Computed values

AlIrTa [No. 189] by r²SCAN => mean atomic volume 15.5 Å³ per atom
AgGaMg2Se4 [No. 121] by r2SCAN+rVV10 => mean atomic volume 25.3 Å³ per atom
HfHgLi4 [No. 12] by HISS => mean atomic volume 18.8 Å³ per atom
GaInN2 [No. 26] by GGA-PBEsol => mean atomic volume 13.3 Å³ per atom
Mg2ScTiRh2Pt2 [P-42m] by GGA-PBEsol => mean atomic volume 15.3 Å³ per atom
Ba2SeSr2Te3 [No. 65] by GGA-PBEsol => mean atomic volume 37.5 Å³ per atom
Hf3P4Ti [No. 156] by GGA-PBEsol => mean atomic volume 16.9 Å³ per atom
Ge6MgRh4 [No. 121] by r²SCAN => mean atomic volume 17.1 Å³ per atom